{"compound": "orthorhombic Pd3ZnO6", "space_group": "Cmmm", "system": "under uniaxial strain of -1% in the [010] direction", "method": "HSE06", "cell parameter a [Å]": 7.117, "unit-cell edge length b [Å]": 9.786, "lattice parameter c [Å]": 3.099, "theoretical density [g cm⁻³]": 7.396, "mean NN distance [Å]": 1.985, "distance from oxygen to the closest atom in its first coordination shell [Å]": 1.941}
{"compound": "cubic double perovskite Sr2AlNbO6", "system": "+1.5% biaxial strain parallel to (001)", "method": "HSE06", "calculated minimum direct band gap [eV]": 4.502, "strain energy [meV per atom]": 5.384, "average in-plane stress (σ_xx + σ_yy)/2 (tensile > 0) [GPa]": 4.771}